compound; case; functional; remark; result
V_O in a-In-Ga-Zn-O (In:Ga:Zn = 3:1:2); EF = E_CBM, μ = ½E(O2); HSE06 (relaxed in HSE06); "a learned potential made the glass; not checked against measurements; some of its traps are shallow in r2SCAN, and may ionise in a larger cell"; site-to-site variation (standard deviation) of ΔHf for the defect with charge 0 0.38 eV
Cl at an interstitial site in amorphous In-Ga-Zn oxide (In:Ga:Zn = 3:1:1 at. ratio); EF = E_CBM, μ = ½E(Cl2); HSE06 (relaxed in HSE06); "a learned potential made the glass; not checked against measurements"; site-to-site variation (standard deviation) of ΔHf for the defect with charge -1 0.34 eV
single H trapped at an O vacancy in amorphous In–Zn–O with an In:Zn cation ratio of 1:5; Fermi energy set to the CBM, with respect to ½O2 and ½H2; HISS; "a learned potential made the glass; not checked against measurements"; site-to-site variation (standard deviation) of ΔHf for the defect with charge +1 0.38 eV
a-InGaZnO (In:Ga:Zn = 4:2:3) with one O atom replaced by Cl; Fermi energy set to the CBM, with respect to ½Cl2 and ½O2; HSE06; "a learned potential made the glass; not checked against measurements; some of its traps are shallow in r2SCAN, and may ionise in a larger cell"; site-to-site variation (standard deviation) of ΔHf for the defect with charge -1 0.68 eV
O-site vacancy in a low-density amorphous InGaZnO4 model (4.75 g/cm³); EF = E_CBM, μ = ½E(O2); r2SCAN; "a learned potential made the glass; not checked against measurements"; "site-to-site variation (standard deviation) of ΔHf for the defect with charge +2 0.63 eV; site-to-site variation (standard deviation) of ΔHf for the defect with charge 0 0.45 eV"
a-InGaZnO (In:Ga:Zn = 1:1:4) with one O atom replaced by Cl; Fermi energy set to the CBM, with respect to ½Cl2 and ½O2; HSE06 (relaxed in HSE06); "a learned potential made the glass; not checked against measurements"; site-to-site variation (standard deviation) of ΔHf for the defect with charge +1 0.67 eV
fluorine substituting for oxygen in amorphous indium gallium oxide with In:Ga = 3:1; Fermi energy set to the CBM, with respect to ½F2 and ½O2; DD-PBE0; "a learned potential made the glass; not checked against measurements; some sites trap no further electrons; some of its traps are shallow in r2SCAN, and may ionise in a larger cell"; site-to-site variation (standard deviation) of ΔHf for the defect with charge -1 0.70 eV
Cl on O's site in amorphous In-Zn oxide (In:Zn = 5:1); Fermi level at the conduction band minimum, against ½Cl2 and ½O2; HISS; "a learned potential made the glass; not checked against measurements; some sites trap no further electrons"; site-to-site variation (standard deviation) of ΔHf for the defect with charge +1 0.32 eV